Calculated properties

DFT (r2SCAN) run on Na2MgSnSi4O12 (110) [C2] (remark: may be polar) finished: surface energy = 1.54 J/m2